WNi₃In₂ (space group P4/mmm) was studied in RPA@r2SCAN, where its enthalpy of formation equals 0.02 eV/atom.
Within r²SCAN, LiCdInSe₃ (space group Cm) is found to have a shortest Se nearest-neighbour distance of 2.505 Å and a longest Se bond length in the first coordination shell of 2.699 Å.
AuCu4Sn (space group F-43m) was studied in GGA-PBEsol, where its cell length a equals 6.938 Å, its density equals 11.33 g/cm^3 and its mean nearest-neighbour (NN) spacing equals 2.591 Å.
CsN2 (space group I4/mmm) (on the lattice of CsO2) was studied in GGA-PBEsol, where its ab-plane ρ × λ equals 21.47 10⁻¹⁶ Ω m² and its ρ0λ along c equals 11.61 10⁻¹⁶ Ω m².
Within GGA-PBEsol, Y₂SeS₂ (space group C2/m) is found to have an effective mass of electrons of 0.39 m0.
Within evGW0@r2SCAN, cesium lead bromide (space group R3̄c) (-1.5% biaxial strain in the (0001) plane) is found to have a computed lowest direct bandgap of 3.260 eV.
Rb₂VCl₃F (space group Immm) (+1.6% uniaxial strain along [001]) was studied in mBEEF (remark: not the ground state), where its maximum site-projected spin moment equals 2.701 μ_B.
Within GGA-PBEsol, Ta₂VRh (space group P4/mmm) is found to have a V/N of 15.4 A^3/atom.
CaTiB₄ (space group P6/mmm) was studied in optB88-vdW, where its DOS within ~0.2 eV of EF equals 0.325 states/eV per atom.
Sr3VBiO8 (space group R3m) was studied in SevenNet-0 (machine-learned potential), where its V/N equals 16.3 A^3/atom.
Within PET-OMat-S (machine-learned potential), Zr₂VGaN (space group Cmc2₁) is found to have an arithmetic mean of the Voigt and Reuss shear moduli of 83.02 GPa, a Hill-averaged Young's modulus of 208.8 GPa, a maximum zone-centre vibrational frequency of the computational cell of 547.6 cm-1, a ΔH_mix relative to Zr₃GaN (Cmcm) and V₃GaN (Cmcm) of 70.99 meV/atom, an isotropic Poisson ratio (VRH) of 0.257 and a longitudinal wave velocity of the polycrystalline aggregate of 6.104 km/s.
Within r²SCAN, TiSi5C6 (space group R3) is found to have an ε(0) of 13.0.
Within GGA-PBEsol, NdInOSe₂ (space group P4/nmm) is found to have an enthalpy of formation of -1.74 eV/atom.
Within HSE, Ga3AlP2As2 (space group R3m) is found to have a V/N of 21.7 A^3/atom.
Within MACE-MPA-0 (machine-learned potential), Zr₂ZnAl (space group P4/mmm) is found to have a bulk modulus B of 101 GPa.
ScAl5N6 (space group P-4m2) was studied in PET-OMat-S (machine-learned potential), where its arithmetic mean of the Voigt and Reuss shear moduli equals 95.39 GPa, its Hill-averaged Young's modulus equals 242.8 GPa, its C11 equals 352.4 GPa, its C12 equals 45.64 GPa, its C13 equals 134.3 GPa and its C33 equals 271.4 GPa.